Calculated properties

amorphous SiO2 with an areal OH density of 4.1 groups/nm², reaction O-H* + O-SiH2I* → (O)2SiH2* + HI (later ligand exchange; following O-H* + SiH2I2 → O-SiH2I* + HI; the grafted Si is bonded to one O of the surface), 1.45 nm² cell; r2SCAN+rVV10 (remark: one patch of a glass that a learned potential made); H-I distance at the transition state (a bond that the reaction forms): 2.52 Å; Si-O distance at the transition state (a bond that the reaction forms): 1.88 Å; H-O distance at the transition state (a bond that the reaction forms): 1.55 Å; O-H distance at the transition state (a bond that the reaction breaks, shorter of two): 0.99 Å; O-H distance at the transition state (a bond that the reaction breaks, longer of two): 1.02 Å; Si-I distance at the transition state (a bond that the reaction breaks): 2.87 Å
hydroxylated monoclinic HfO2(-111), with 2.3 terminal OH and 2.3 bridging OH per nm², reaction O-H* + HfI4 → O-HfI3* + HI (first ligand exchange), 1.31 nm² cell; r2SCAN+rVV10; H-I distance at the transition state (a bond that the reaction forms): 1.78 Å; Hf-O distance at the transition state (a bond that the reaction forms): 1.94 Å; O-H distance at the transition state (a bond that the reaction breaks): 1.45 Å; Hf-I distance at the transition state (a bond that the reaction breaks): 3.73 Å; lower bound on the transition state's imaginary frequency: 378 cm-1